When an O atom (neighbours Ga at 1.85 Å (which has 4 O), Zn at 1.99 Å (4 O), In at 2.07 Å (5 O)) in reduced-density amorphous InGaZnO4 (ρ = 4.75 g cm⁻³) (quenched sample no. 4, free of defects, convolved with a 1 eV broadening function, energies calibrated on the observed peak of ZnO) is calculated with r²SCAN with half a core hole (remark: such values missed their lab check; a learned potential made the glass), the O K-edge absorption onset at a cross section of 0.25 Mb is 531.71 eV, the center of gravity of the O K-edge absorption from 528 to 548 eV is 539.00 eV, the E_peak (O K-edge XAS, peak 1 of 3) is 533.3 eV, the O K-edge XAS peak position (peak 2 of 3) is 536.1 eV and the E_peak (O K-edge absorption, peak 3 of 3) is 539.4 eV.